{"compound": "Ba3PdP4", "space_group": "Immm", "method": "r²SCAN+rVV10", "Vzz at the P nucleus [×10²¹ V/m²]": 8.60, "EFG asymmetry (P)": 0.67}
{"compound": "AlPt₆Ba₂Si", "space_group": "R3̄m", "method": "r2SCAN meta-GGA", "Vzz at the Ba nucleus [×10²¹ V/m²]": -7.65, "EFG asymmetry (Ba)": 0.00, "magnitude of e²qQ/h at the Ba site [MHz]": 43.7, "Ba NQR frequency ν_NQR (highest line) [MHz]": 21.8, "Vzz at the Al nucleus [×10²¹ V/m²]": -4.63, "EFG asymmetry (Al)": 0.00}
{"compound": "Rh₂Y₆S", "space_group": "P2₁/c", "method": "r2SCAN meta-GGA", "Vzz at the Rh nucleus [×10²¹ V/m²]": 10.5, "EFG asymmetry (Rh)": 0.69, "Vzz at the S nucleus [×10²¹ V/m²]": -1.29, "EFG asymmetry (S)": 0.71, "magnitude of e²qQ/h at the S site [MHz]": 2.16, "S NQR frequency ν_NQR (highest line) [MHz]": 1.17}
{"compound": "NbSr₃LiO₆", "space_group": "R3̄c", "method": "r2SCAN meta-GGA", "Vzz at the O nucleus [×10²¹ V/m²]": -1.10, "EFG asymmetry (O)": 0.27, "magnitude of e²qQ/h at the O site [MHz]": 0.679, "O NQR frequency ν_NQR (highest line) [MHz]": 0.201}
{"compound": "GaInHgCl₄", "space_group": "C2/m", "method": "r²SCAN+rVV10", "Vzz at the In nucleus [×10²¹ V/m²]": -4.01, "EFG asymmetry (In)": 0.46, "magnitude of e²qQ/h at the In site [MHz]": 74.9, "In NQR frequency ν_NQR (highest line) [MHz]": 12.3, "Vzz at the Ga nucleus [×10²¹ V/m²]": 2.53, "EFG asymmetry (Ga)": 0.75}
{"compound": "C₁₆H₁₂Cl₂CuN₂O₆", "space_group": "P1̄", "method": "r²SCAN+rVV10", "Vzz at the Cu nucleus [×10²¹ V/m²]": -7.71, "EFG asymmetry (Cu)": 0.14, "magnitude of e²qQ/h at the Cu site [MHz]": 41.0, "Cu NQR frequency ν_NQR (highest line) [MHz]": 20.6}
{"compound": "MoK₃F₈", "space_group": "C2/c", "method": "r²SCAN+U", "Vzz at the Mo nucleus [×10²¹ V/m²]": -12.4, "EFG asymmetry (Mo)": 0.35, "magnitude of e²qQ/h at the Mo site [MHz]": 6.58, "Mo NQR frequency ν_NQR (highest line) [MHz]": 1.93}
{"compound": "Fe₄ZrB₄", "space_group": "P4₂/nmc", "method": "r2SCAN meta-GGA", "Vzz at the Zr nucleus [×10²¹ V/m²]": -4.83, "EFG asymmetry (Zr)": 0.07, "magnitude of e²qQ/h at the Zr site [MHz]": 20.5, "Zr NQR frequency ν_NQR (highest line) [MHz]": 6.16, "Vzz at the Fe nucleus [×10²¹ V/m²]": 3.01, "EFG asymmetry (Fe)": 0.45}
{"compound": "ZrS3", "space_group": "Cmcm", "method": "r²SCAN+rVV10", "Vzz at the Zr nucleus [×10²¹ V/m²]": 1.11, "EFG asymmetry (Zr)": 0.11, "magnitude of e²qQ/h at the Zr site [MHz]": 4.70, "Zr NQR frequency ν_NQR (highest line) [MHz]": 1.41}
{"compound": "Zn₆CuRh₅", "space_group": "Immm", "method": "r2SCAN meta-GGA", "Vzz at the Cu nucleus [×10²¹ V/m²]": -0.89, "EFG asymmetry (Cu)": 0.09, "magnitude of e²qQ/h at the Cu site [MHz]": 4.75, "Cu NQR frequency ν_NQR (highest line) [MHz]": 2.38}
{"compound": "CaLaAgS3", "space_group": "Cmcm", "method": "r2SCAN meta-GGA", "Vzz at the La nucleus [×10²¹ V/m²]": 6.77, "EFG asymmetry (La)": 0.17, "magnitude of e²qQ/h at the La site [MHz]": 33.7, "La NQR frequency ν_NQR (highest line) [MHz]": 7.21}
{"compound": "PtRhCa₄", "space_group": "C2/c", "method": "r2SCAN meta-GGA", "Vzz at the Rh nucleus [×10²¹ V/m²]": -9.82, "EFG asymmetry (Rh)": 0.44}
{"compound": "MnZr₂Sc", "space_group": "I4/mmm", "method": "r2SCAN meta-GGA", "Vzz at the Sc nucleus [×10²¹ V/m²]": 0.63, "EFG asymmetry (Sc)": 0.00, "magnitude of e²qQ/h at the Sc site [MHz]": 3.36, "Sc NQR frequency ν_NQR (highest line) [MHz]": 0.720, "Vzz at the Zr nucleus [×10²¹ V/m²]": 0.09, "EFG asymmetry (Zr)": 0.00}
{"compound": "Tl2PbZrS4", "space_group": "C2/c", "method": "r²SCAN+rVV10", "Vzz at the Tl nucleus [×10²¹ V/m²]": -6.58, "EFG asymmetry (Tl)": 0.95, "Vzz at the Pb nucleus [×10²¹ V/m²]": 3.91, "EFG asymmetry (Pb)": 0.29, "Vzz at the Zr nucleus [×10²¹ V/m²]": 0.65, "EFG asymmetry (Zr)": 0.06}
{"compound": "FeMnCaGe₂", "space_group": "I4̄m2", "method": "r2SCAN meta-GGA", "Vzz at the Ca nucleus [×10²¹ V/m²]": -0.92, "EFG asymmetry (Ca)": 0.00, "magnitude of e²qQ/h at the Ca site [MHz]": 0.904, "Ca NQR frequency ν_NQR (highest line) [MHz]": 0.194, "Vzz at the Mn nucleus [×10²¹ V/m²]": 0.71, "EFG asymmetry (Mn)": 0.00}
{"compound": "SnFrS₃", "space_group": "P1̄", "method": "r²SCAN+rVV10", "Vzz at the Fr nucleus [×10²¹ V/m²]": 13.4, "EFG asymmetry (Fr)": 0.25, "Vzz at the Sn nucleus [×10²¹ V/m²]": -6.44, "EFG asymmetry (Sn)": 0.16}